Simulation summary

orthorhombic Ba4GeZn3 (Pmm2, No. 25), neutral zinc-on-germanium antisite, 32-atom cell | r2SCAN | mean outward relaxation of the nearest neighbours around the defect: -0.011 angstrom | maximum change in position of a host atom: 0.086 angstrom
Sc5GaN6 (C2/m), Zr substituting for Sc (site 2 of 3), 1 in 15 | LDA (remark: doubtful: it includes the strain energy of another functional's geometry) | substitutional energy: -0.1 eV
monoclinic F2MnS6 (C2/m, No. 12) | HSE06+D3 (remark: not the ground state) | magnetic moment per atom: 0.6 Bohr magnetons per atom
Ti3Ir2Ge3 (P-62m), (10-10) surface, 6.1 Å film | LDA | E_vac − EF: 4.8 eV
Fe3Ge (Fm-3m), (110) surface, 8.0 Å film | HSE06 | calculated E_gap: 0.0 eV
tetragonal Ag2SiTe4Zn (I-42m, No. 121), antimony on the silicon site, 1 in 5 | r2SCAN | substitutional energy: 0.7 eV
Y3Rh2PdIn3 (P-62m), (10-10) surface, 12.9 Å film | SCAN+rVV10 | N(E) within ~0.2 eV of EF: 0.698 states/eV per atom
orthorhombic ordered MoS0.5Te1.5 (Pmn21, No. 31), 2D sheet, 2 layers | rev-vdW-DF2 | average electron effective mass: 0.65 m_e
monoclinic CsKMgPb (P21/m, No. 11) | HSE06 | ΔHf: -0.2 eV atom⁻¹
TiGeO4 (Pmc21), Cl substituting for O (next to 2 Ge and 1 Ti), 1 in 16 | LDA (remark: doubtful: the moment doesn't fit the electron count, so bands are partly filled on this k-mesh) | total spin magnetic moment of the cell: 0.661 Bohr magnetons | maximum atom-resolved spin moment: 0.168 Bohr magnetons
(110)-oriented triclinic O3TiZn surface (P-1, No. 2), 11.7 Å film | r2SCAN | ionization potential: 6.3 eV
Sc2C (P-3m1), Li substituting for Sc, 1 in 18 | r2SCAN+D3(BJ)-ATM+SOC | substitutional energy: 1.5 eV
TiW3N4 (Imm2) | PBEsol+DMFT | largest long-lived d-shell local moment in the paramagnetic state: 0.045 Bohr magnetons | max. d-shell μ_inst: 1.448 Bohr magnetons
GeSiO4 (Pc), (010) surface, 7.1 Å film | HSE06@PBE | calculated E_gap: 5.0 eV
C14 Laves phase Co2Ta, hafnium on the cobalt site (site 1 of 2), 1 in 24 | r2SCAN | substitutional energy: 0.7 eV
orthorhombic Al12MoTiW2 (Pmm2, No. 25), neutral oxygen interstitial, 32-atom cell, from the pure elements | LAK (remark: doubtful: it includes the strain energy of another functional's geometry) | E_form: -1.3 eV